Simulation summary

## bare α-quartz SiO2(0001), closed by siloxane bridges, reaction Hf(NEtMe)4 → Hf(NEtMe)3* + NEtMe* (dissociative adsorption), 1.44 nm² cell
r²SCAN+rVV10 results
remark: not checked against measurements
adsorption energy before reaction (negative if bound): -0.78 eV
reaction energy (from the separated reactants to the product, at the best site found): 2.24 eV

## hydrogen-passivated silicon (001) 2×1 surface having SB steps with rebonded edge atoms, reaction GeH2(g) + H* → GeH3* (insertion in a surface bond) at a surface Si atom that is rebonded to a step, in-plane supercell area 4.73 nm²
r²SCAN+rVV10 results
remark: not checked against measurements
adsorption energy before reaction (negative if bound): -1.05 eV
reaction energy (from the separated reactants to the product): -2.27 eV

## 2×1-reconstructed Ge(001), otherwise H-terminated, reaction SiHCl3(g) → SiHCl2* + Cl* (dissociative adsorption; SiHCl2 goes to the Ge atom and Cl to the Si atom) at the two atoms of one dimer (bare Ge and bare Si), in-plane supercell area 2.56 nm²
rev-vdW-DF2//r²SCAN+rVV10 results
remark: not checked against measurements
adsorption energy before reaction (negative if bound): -0.40 eV
reaction energy (from the separated reactants to the product): -1.81 eV

## amorphous HfF4, ligand transfer F* + SiCl2(CH3)2 → Cl* + SiFCl(CH3)2, which hands Cl to a top Hf atom (originally bonded to 6 F), 1.39 nm² slab cell
r²SCAN+rVV10 results
remark: not checked against measurements; one site of one small amorphous model
adsorption energy before reaction (negative if bound): -0.78 eV
reaction energy (from the separated reactants to the separated products): -0.29 eV
reaction energy (from the separated reactants to the adsorbed products, before desorption): -1.04 eV
desorption energy of the gaseous product: 0.75 eV

## hydroxylated monoclinic HfO2(-111) with 2.3×10¹⁴ cm⁻² terminal and 2.3×10¹⁴ cm⁻² bridging OH groups, reaction O-H* + Ti(OiPr)4 → O-Ti(OiPr)3* + iPrOH (first ligand exchange), in-plane supercell area 1.31 nm²
HSE06-D3(BJ)//r²SCAN+rVV10 results
remark: not checked against measurements
adsorption energy before reaction (negative if bound): -3.49 eV
reaction energy (from the separated reactants to the separated products): -3.24 eV
reaction energy (from the separated reactants to the adsorbed products, before desorption): -2.87 eV

## 4H-SiC(000-1) with bilayer-height steps and H termination away from the reaction site, reaction PH3(g) → PH2* + H* (dissociative adsorption; PH2 goes to the Si atom and H to the C atom) at an atom of a step's edge and the lower terrace's nearest (bare Si and bare C), in-plane supercell area 2.62 nm²
RPBE//r²SCAN+rVV10 results
remark: not checked against measurements
adsorption energy before reaction (negative if bound): -0.66 eV
reaction energy (from the separated reactants to the product): -2.93 eV

## clean Ge(111)-2×2 with adatoms, reaction B2H6(g) → BH3* + BH3(g) (dissociative adsorption; one BH3 stays on the Ge rest atom) at an adatom and the nearest rest atom (bare Ge and bare Ge), 1.66 nm² cell
r²SCAN+rVV10 results
remark: not checked against measurements
adsorption energy before reaction (negative if bound): -0.29 eV
reaction energy (from the separated reactants to the separated products): 0.89 eV